Simulation summary

- gas-phase reaction GaH3 → GaH + H2: r²SCAN-D4//PBE0-D3(BJ) (remark: not checked against measurements) reaction enthalpy ΔH$_{r}$ at T = 298 K 84.5 kJ mol⁻¹
- gas-phase reaction NbBr3 → NbBr2 + Br: ωB97M(2)//PBE0-D3(BJ) (remark: not checked against measurements) reaction enthalpy Δ$_{r}$H at T = 298 K 353.0 kJ mol⁻¹
- gas-phase reaction cyclo[C(C(CH2)(CH3))CHCHC(CH3)CHCH] → cyclo[C(C(CH2)(CH3))CHCHC(CH2)CHCH] + H: rev-vdW-DF2//PBE0-D3(BJ) (remark: not checked against measurements) reaction enthalpy Δ$_{r}$H at T = 298 K 360.0 kJ mol⁻¹
- the gas-phase insertion SiCl4 + SiH2 → SiH2ClSiCl3: PBE0-D3(BJ)//ωB97X-D3(BJ) enthalpy change of the reaction at 298 K -246.1 kJ mol⁻¹
- gas-phase reaction Al(EtCp)Cl2 → AlCl2 + EtCp: ωB97M-V//PBE0-D3(BJ) (remark: not checked against measurements) reaction enthalpy Δ$_{r}$H at T = 298 K 345.6 kJ mol⁻¹
- the gas-phase reaction TeH(NEt2) → Te + HNEt2: CCSD(T)//PBE0-D3(BJ) (remark: not checked against measurements; spin-orbit coupling is treated only roughly) reaction enthalpy ΔH$_{r}$ at T = 298 K 51.3 kJ mol⁻¹
- the gas-phase ligand exchange Si(CH3)4 + Si2H6 → SiH(CH3)3 + CH3SiH2SiH3: PW6B95-D3(BJ)//ωB97X-D3(BJ) (remark: not checked against measurements) enthalpy change of the reaction at 298 K 5.7 kJ mol⁻¹
- the gas-phase reaction Si(CH3)3(N(CH3)2) + Si(CH3)(OSiH3)3 → Si(CH3)4 + Si(OSiH3)3(N(CH3)2), second reactant: a molecular model of a methyl; surface modeled: a low-k organosilicate: PW6B95-D3(BJ)//ωB97X-D3(BJ) (remark: not checked against measurements) enthalpy change of the reaction at 298 K -6.6 kJ mol⁻¹
- abstraction reaction ReF$_{6}$ + H → ReF$_{5}$ + HF in the gas phase: PBE0-D3(BJ)//ωB97X-D3(BJ) (remark: the same calculation in ωB97M-V missed its lab check on transition metals' reaction enthalpies; strong spin-orbit coupling is left out) enthalpy change of the reaction at 298 K -181.6 kJ mol⁻¹
- gas-phase reaction SiF2(CH3)2 → SiF2CH3 + CH3: PBE0-D3(BJ) reaction enthalpy Δ$_{r}$H at T = 298 K 396.1 kJ mol⁻¹, entropy change of the reaction at 298 K and 1 bar 169 J/(mol K)
- the gas-phase protolysis SiH2Cl2 + HN(CH3)2 → SiH2ClN(CH3)2 + HCl: ωB97M-V//ωB97X-D3(BJ) enthalpy change of the reaction at 298 K 19.7 kJ mol⁻¹, Gibbs free energy of the products relative to the reactants at 100 °C and 1 bar 27.0 kJ mol⁻¹, Gibbs free energy of the products relative to the reactants at 200 °C and 1 bar 29.2 kJ mol⁻¹, Gibbs free energy of the products relative to the reactants at 300 °C and 1 bar 31.3 kJ mol⁻¹, Gibbs free energy of the products relative to the reactants at 400 °C and 1 bar 33.4 kJ mol⁻¹
- gas-phase reaction ZnH2 + NH3 → ZnH(NH2) + H2: ωB97M-V//PBE0-D3(BJ) (remark: not checked against measurements) reaction enthalpy ΔH$_{r}$ at T = 298 K -8.3 kJ mol⁻¹, Gibbs free energy change of the reaction at 298 K and 1 bar -8 kJ mol⁻¹, Gibbs free energy change of the reaction at 500 K and 1 bar -8 kJ mol⁻¹, Gibbs free energy change of the reaction at 700 K and 1 bar -10 kJ mol⁻¹
- gas-phase reaction Ru(acac)3 → Ru(acac)2 + acac, acac: acetylacetonate: RPBE//PBE0-D3(BJ) (remark: not checked against measurements) reaction enthalpy Δ$_{r}$H at T = 298 K 248.3 kJ mol⁻¹
- the gas-phase reaction Cu(acac)2 → Cu(CH3C(O)CHCO)(acac) + CH3, acac: acetylacetonate: RPBE//PBE0-D3(BJ) (remark: not checked against measurements) reaction enthalpy Δ$_{r}$H at T = 298 K 234.7 kJ mol⁻¹
- the gas-phase reaction PtO2 → PtO + O: PBE0-D3(BJ) (remark: not checked against measurements) reaction enthalpy Δ$_{r}$H at T = 298 K 428.9 kJ mol⁻¹, entropy change of the reaction at 298 K and 1 bar 138 J/(mol K)
- the gas-phase reaction Al(C2H5)2I → Al(C2H5)I + C2H5: CCSD(T)//PBE0-D3(BJ) (remark: not checked against measurements) reaction enthalpy Δ$_{r}$H at T = 298 K 317.6 kJ mol⁻¹
- the gas-phase reaction TaMe5 + H2S → TaMe4(SH) + CH4: CCSD(T)//PBE0-D3(BJ) (remark: not checked against measurements) reaction enthalpy ΔH$_{r}$ at T = 298 K -128.9 kJ mol⁻¹
- the gas-phase reaction SiH3CH2CHCH2 → SiH3CHCHCH2 + H: RPBE//PBE0-D3(BJ) (remark: not checked against measurements) reaction enthalpy Δ$_{r}$H at T = 298 K 325.5 kJ mol⁻¹
- gas-phase reaction CHCCHCHCHO → CHCHCCH + HCO: optB88-vdW//PBE0-D3(BJ) (remark: not checked against measurements) reaction enthalpy Δ$_{r}$H at T = 298 K 405.2 kJ mol⁻¹
- gas-phase reaction FeCp2 + H2O → FeCp(OH) + CpH: CCSD(T)//PBE0-D3(BJ) (remark: not checked against measurements; a large T1 diagnostic) reaction enthalpy ΔH$_{r}$ at T = 298 K 187.8 kJ mol⁻¹
- gas-phase reaction Sb(NEtMe)3 + H2O → Sb(NEtMe)2(OH) + HNEtMe: CCSD(T)//PBE0-D3(BJ) (remark: not checked against measurements) reaction enthalpy ΔH$_{r}$ at T = 298 K -22.5 kJ mol⁻¹
- gas-phase reaction Cu(hfac)(cod) → Cu(hfac) + cod, cod: 1,5-cyclooctadiene, hfac: hexafluoroacetylacetonate: r²SCAN-D4//PBE0-D3(BJ) (remark: not checked against measurements) reaction enthalpy Δ$_{r}$H at T = 298 K 217.5 kJ mol⁻¹
- gas-phase oxidative addition Rh(C2H4)Cp + HI → RhH(C2H4)CpI: PBE0-D3(BJ)//ωB97X-D3(BJ) (remark: the same calculation in ωB97M-V missed its lab check on transition metals' reaction enthalpies) enthalpy change of the reaction at 298 K -180.7 kJ mol⁻¹
- gas-phase reaction Al(CH3CH(CH3)O)(CH3)2 + SiF(OH)(OSiH3)2 → Al(OSiF(OSiH3)2)(CH3)2 + CH3CH(CH3)OH, second reactant: a molecular model of a silanol beside a fluoride; surface modeled: silica: ωB97M-V//ωB97X-D3(BJ) (remark: not checked against measurements; the pair has a much lower bound form, so the molecule may stay on the site instead; the new group bends back onto the metal, which a surface may not allow) enthalpy change of the reaction at 298 K -32.6 kJ mol⁻¹, Gibbs free energy of the products relative to the reactants at 100 °C and 1 bar -17.7 kJ mol⁻¹, Gibbs free energy of the products relative to the reactants at 200 °C and 1 bar -14.7 kJ mol⁻¹, Gibbs free energy of the products relative to the reactants at 300 °C and 1 bar -11.9 kJ mol⁻¹, Gibbs free energy of the products relative to the reactants at 400 °C and 1 bar -9.1 kJ mol⁻¹
- exchange reaction CuI(g) + AlCl3(g) → CuCl(g) + AlCl2I(g): PBE0-D3(BJ)//ωB97X-D3(BJ) (remark: not checked against measurements) enthalpy change of the reaction at 298 K 53.7 kJ mol⁻¹
- gas-phase reaction Ir(EtCp)(CO)2 → Ir(EtCp)(CO) + CO: r²SCAN-D4//PBE0-D3(BJ) (remark: not checked against measurements; a ground state's spin is unsure) reaction enthalpy Δ$_{r}$H at T = 298 K 297.8 kJ mol⁻¹
- gas-phase reaction Se(OtBu)2 → Se(OH)(OtBu) + Me2C=CH2: r²SCAN-D4//PBE0-D3(BJ) (remark: not checked against measurements) reaction enthalpy ΔH$_{r}$ at T = 298 K 75.7 kJ mol⁻¹
- gas-phase reaction SiCl2(CH3)2 → SiCl2(CH2)(CH3) + H: rev-vdW-DF2//PBE0-D3(BJ) (remark: not checked against measurements) reaction enthalpy Δ$_{r}$H at T = 298 K 426.4 kJ mol⁻¹
- gas-phase reaction WHF5 → WF4 + HF: ωB97M(2)//PBE0-D3(BJ) (remark: not checked against measurements) reaction enthalpy ΔH$_{r}$ at T = 298 K 82.0 kJ mol⁻¹
- gas-phase reaction NiF2 → NiF + F: r²SCAN+rVV10//PBE0-D3(BJ) reaction enthalpy Δ$_{r}$H at T = 298 K 519.9 kJ mol⁻¹
- gas-phase reaction Ge(NEtMe)4 → GeH(NEtMe)3 + MeN=CHMe: r²SCAN-D4//PBE0-D3(BJ) (remark: not checked against measurements) reaction enthalpy ΔH$_{r}$ at T = 298 K 97.7 kJ mol⁻¹
- insertion reaction MoO$_{2}$Br$_{2}$ + SiH$_{2}$ → MoO$_{2}$(SiH$_{2}$Br)Br in the gas phase: ωB97M-V//ωB97X-D3(BJ) (remark: this method missed its lab check on transition metals' reaction enthalpies; a species has a lower, rearranged form) enthalpy change of the reaction at 298 K -196.3 kJ mol⁻¹, Gibbs free energy of the products relative to the reactants at 100 °C and 1 bar -142.5 kJ mol⁻¹, Gibbs free energy of the products relative to the reactants at 200 °C and 1 bar -127.1 kJ mol⁻¹, Gibbs free energy of the products relative to the reactants at 300 °C and 1 bar -111.8 kJ mol⁻¹, Gibbs free energy of the products relative to the reactants at 400 °C and 1 bar -96.5 kJ mol⁻¹